Simulation summary

vdW-DF run on SnO (Pca21), sheet, 1 layer finished: ionization energy = 5.19 eV; vs observed: SnO (P4/nmm): ionisation energy = 4.65 eV (film, p-type, measured in air, photoelectron spectroscopy in air)
DFT (LDA) run on brookite TiO2 (Pbca, orthorhombic), (010) slab, 13.8 Å film finished: ionization energy = 8.05 eV; vs observed: TiO2 (phase not stated): ionisation energy = 7.3 eV
HISS run on Cd2ZnSe3 (P31m, trigonal), (10-10) slab, 18.8 Å film finished: ionization energy = 6.60 eV
DFT (r2SCAN) run on InSbSe3, two-dimensional structure finished: ionization energy = 5.41 eV
vdW-DF-cx run on LiO2 (Pbca, orthorhombic), (001) slab, 7.4 Å film finished: ionization energy = 5.07 eV
DFT (LDA) run on ordered W0.75Mo0.25S2 (Pm, monoclinic), two-dimensional structure, 1 layer finished: ionization energy = 5.97 eV
r²SCAN+SOC run on Cs2ZnSnTe4 (I-42m, tetragonal), (100) slab, 4.5 Å film finished: ionization energy = 5.15 eV
DFT-PBEsol run on RbCoBiCl6 (P312, trigonal), (11-20) slab, 13.4 Å film (remark: doubtful: the cell isn't fully relaxed) finished: ionization energy = 5.37 eV
hybrid DFT (HSE06) run on tetragonal Sr2CoWO6, (100) slab, 8.3 Å film (remark: not the ground state; doubtful: this k-mesh is coarse for a metal) finished: ionization energy = 5.44 eV
hybrid DFT (HSE06) run on KVCl6 (F-43m), (110) surface, 10.2 Å film finished: ionization energy = 8.12 eV
DFT-PBEsol run on Al2BAs3 (Imm2, orthorhombic), (010) slab, 22.8 Å film finished: ionization energy = 4.63 eV
DFT (r2SCAN) run on Ag2GeS3 (P2_1/c, monoclinic), (010) slab, 9.7 Å film finished: ionization energy = 6.00 eV
DFT (r2SCAN) run on BiAlO3, (100) film, about 8 Å thick (on the ordered crystal's own axes), with Y for the outermost Bi finished: ionization energy = 6.16 eV
hybrid DFT (HSE06) run on RbSb2 (C2/m, monoclinic), (110) slab, 8.0 Å film finished: ionization energy = 3.39 eV
DFT (r2SCAN) run on Cd3ZnS3Te (Cm, monoclinic), (010) slab, 6.2 Å film finished: ionization energy = 6.06 eV
HISS run on K2PtSb2 (Cmcm, orthorhombic), (100) slab, 13.8 Å film finished: ionization energy = 3.59 eV
r²SCAN+rVV10 run on BeTlCl3 (C2/m, monoclinic), (110) slab, 20.4 Å film finished: ionization energy = 7.13 eV
rSCAN run on BaPbCl4 (P4/mmm), (101) surface, 4.1 Å film finished: ionization energy = 7.24 eV
r²SCAN+D3(BJ) run on Sc6AlN7 (C2/m, monoclinic), (001) slab, 13.8 Å film finished: ionization energy = 3.76 eV
optB88-vdW run on W3MoS4Te4 (Cm, monoclinic), two-dimensional structure, 1 layer finished: ionization energy = 5.14 eV
rVV10 run on ordered MoS0.5Se1.5 (Pmc2_1, orthorhombic), two-dimensional structure, 1 layer (remark: doubtful) finished: ionization energy = 5.75 eV
DFT (r2SCAN) run on YNbN2O (Pmc2_1, orthorhombic), (010) slab, 18.5 Å film finished: ionization energy = 5.33 eV
BLYP+D3 run on InGa3P2As2 (Cm, monoclinic), (010) slab, 10.0 Å film finished: ionization energy = 4.76 eV
DFT (LDA) run on YAgSe2 (P-3m1), (11-20) surface, 8.0 Å film finished: ionization energy = 5.62 eV
r²SCAN+D3(BJ)-ATM run on BaTa2O6 (C2/m), (010) surface, 7.8 Å film finished: ionization energy = 6.41 eV
HSE12s run on RbAlO2 (I-42d, tetragonal), (110) slab, 11.9 Å film finished: ionization energy = 5.80 eV
hybrid DFT (HSE06) run on MgCdZn2Te4 (R3m), (11-20) surface, 6.6 Å film finished: ionization energy = 5.85 eV
HISS run on CsBH4, (001) film, about 14 Å thick (on the ordered crystal's own axes), with F for the outermost H finished: ionization energy = 7.99 eV
vdW-DF-cx run on Mg2MnCl6, O substituting for Cl (next to 1 Mg and 2 Mn) in a sheet, 1 in 18 finished: ionization energy = 6.20 eV
hybrid DFT (HSE06) run on In2Ga3AsSb4 (Imm2), (010) surface, 6.6 Å film finished: ionization energy = 4.78 eV
DFT (r2SCAN) run on Mo4S5Se2Te, Sb dopant on a Se site (site 2 of 2) in a sheet, 1 in 8 (remark: doubtful) finished: ionization energy = 5.39 eV
DFT-PBEsol run on RbMgIrCl6 (P312, trigonal), (11-20) slab, 9.4 Å film finished: ionization energy = 6.09 eV